Computed values

## three-pulse thermal ALD process for RhAl with Rh(CH2CHCH2)3 first, Al(CH3)2Cl second and H2 third on Al- and Rh-co-terminated RhAl(110), doses: 10 Pa for 2 s then 100 Pa for 10 s then 100 Pa for 10 s, with 5 s purges
a mean-field microkinetic model on rev-vdW-DF2 (worse than guessing on published processes) results
remark: this model missed its lab check; the model has no sink for the precursor's carbon, so any that stays limits growth; by-products leave only because the model's crowding weakens their binding; self-limited growth, off the film's composition
net Al growth per cycle (400 °C): 1.5 atoms/nm²
net Rh growth per cycle (400 °C): 0.98 atoms/nm²

## thermal ALD of Al3Sc on Al/Sc-terminated Al3Sc(111) from ScCp2Cl, then Al(CH3)3, doses: 10 Pa for 2 s then 100 Pa for 10 s, with 5 s purges
a mean-field microkinetic model on r²SCAN+rVV10//rev-vdW-DF2 (worse than guessing on published processes) results
remark: this model missed its lab check; the model has no sink for the precursor's carbon, so any that stays limits growth; no growth of Al3Sc, with solid C favoured; that may be false, as this functional puts deposition too far uphill; the co-reactant alone keeps depositing its own metal
net Al growth per cycle (300 °C): 0.79 atoms/nm²
net Sc growth per cycle (300 °C): 0.00 atoms/nm²

## thermal ALD of TiAl on Al-terminated γ-TiAl(110) from Ti(N(CH3)2)2Cl2, then AlH(CH3)2, doses: 10 Pa for 2 s then 100 Pa for 10 s, with 5 s purges
a mean-field microkinetic model on optB88-vdW//rev-vdW-DF2 (worse than guessing on published processes) results
remark: this model missed its lab check; growth from the precursor alone may be false; the model has no sink for the precursor's carbon, so any that stays limits growth; some by-products' volatility is assumed; saturation is unsure, as dense layers rebuild the surface; the cycles deposit an excess of the co-reactant's metal, with solid C favoured; the co-reactant alone keeps depositing its own metal
net Al growth per cycle (400 °C): 97 atoms/nm²
net Ti growth per cycle (400 °C): 0.00 atoms/nm²

## RuAl thermal ALD recipe (dose 1: Ru(CO)5, dose 2: Al(CH3CH(CH2)CH3)3, starting surface: Al-terminated RuAl(100)), doses: 10 Pa for 2 s then 100 Pa for 10 s, with 5 s purges
a mean-field microkinetic model on rev-vdW-DF2 (worse than guessing on published processes) results
remark: this model missed its lab check; growth from the precursor alone may be false; the model has no sink for the precursor's carbon, so any that stays limits growth; no growth of RuAl, with solid C favoured; that may be false, as this functional puts deposition too far uphill; the co-reactant alone keeps depositing its own metal
net Al growth per cycle (100 °C): 0.00 atoms/nm²
net Ru growth per cycle (100 °C): 0.00 atoms/nm²
net Al growth per cycle (200 °C): 0.00 atoms/nm²
net Ru growth per cycle (200 °C): 0.00 atoms/nm²

## thermal CoAl ALD (starting surface: Al/Co-terminated CoAl(110), dose order: Co(acac)3, Al(CH3)3, H2), doses: 10 Pa for 2 s then 100 Pa for 10 s then 100 Pa for 10 s, with 5 s purges, acac: acetylacetonate
a mean-field microkinetic model on RPBE//rev-vdW-DF2 (worse than guessing on published processes) results
remark: this model missed its lab check; the model has no sink for the precursor's carbon, so any that stays limits growth; no growth of CoAl, with solid C favoured; that may be false, as this functional puts deposition too far uphill
net Al growth per cycle (100 °C): 0.00 atoms/nm²
net Co growth per cycle (100 °C): 0.00 atoms/nm²
net Al growth per cycle (300 °C): 0.91 atoms/nm²
net Co growth per cycle (300 °C): 0.00 atoms/nm²

## thermal ALD of CuAl2 on Al-terminated θ-CuAl2(001) from Cu(hfac)(vtms), then AlH3(N(CH3)3), doses: 10 Pa for 2 s then 100 Pa for 10 s, with 5 s purges, hfac: hexafluoroacetylacetonate, vtms: vinyltrimethylsilane, SiC5H12
a mean-field microkinetic model on optB88-vdW//rev-vdW-DF2 (worse than guessing on published processes) results
remark: this model missed its lab check; the model has no sink for the precursor's carbon, so any that stays limits growth; some by-products' volatility is assumed; saturation is unsure, as dense layers rebuild the surface; the cycles deposit an excess of the co-reactant's metal, with solid Al2O3 favoured; the co-reactant alone keeps depositing its own metal
net Al growth per cycle (400 °C): 6e+06 atoms/nm²
net Cu growth per cycle (400 °C): 0.049 atoms/nm²

## thermal ALD of IrAl on Al/Ir-terminated IrAl(110) from Ir(acac)(CO)2, then Al(N(CH3)2)3, then H2, doses: 10 Pa for 2 s then 100 Pa for 10 s then 100 Pa for 10 s, with 5 s purges, acac: acetylacetonate
a mean-field microkinetic model on RPBE//rev-vdW-DF2 (worse than guessing on published processes) results
remark: this model missed its lab check; growth from the precursor alone may be false; the model has no sink for the precursor's carbon, so any that stays limits growth; no growth of IrAl, with solid Al2O3 favoured; that may be false, as this functional puts deposition too far uphill; not yet steady
net Al growth per cycle (100 °C): 0.00 atoms/nm²
net Ir growth per cycle (100 °C): 0.00 atoms/nm²
net Al growth per cycle (200 °C): 0.00 atoms/nm²
net Ir growth per cycle (200 °C): 0.12 atoms/nm²

## thermal-mode ALD of Al3Ta, step 1 Ta(CH3O)5, step 2 Al(CH3)2Cl, step 3 H2, on the Al-terminated Al3Ta(110) growth surface, doses: 10 Pa for 2 s then 100 Pa for 10 s then 100 Pa for 10 s, with 5 s purges
a mean-field microkinetic model on rev-vdW-DF2 (worse than guessing on published processes) results
remark: this model missed its lab check; the model has no sink for the precursor's carbon, so any that stays limits growth; saturation is unsure, as dense layers rebuild the surface; self-limited growth, off the film's composition, with solid TaC favoured; not yet steady
net Al growth per cycle (200 °C): 0.00 atoms/nm²
net Ta growth per cycle (200 °C): 0.30 atoms/nm²